## the aqueous cleavage of the Si-C bond of SiH-CH2 at a corner of the cage Si4(CH2)6, whose other corners bear H (a cluster model of SiC) by acid hydrolysis with H3O⁺, 3 further explicit waters, etchant at 1 mol/L, dissociative path
LC-ωPBE-D3(BJ)/SMD//B3LYP-D4 results
remark: this method missed its lab check; no saddle was found, so a constrained structure stands in for it; in ωB97M-V/SMD it lies below a neighboring minimum, so is no barrier from that side; probably too high, as the hydronium must stay beside the bond
ΔG‡ of TS3 for Si–O formation with H transfer at 25 °C, measured from the separated reactants: 178.6 kJ mol⁻¹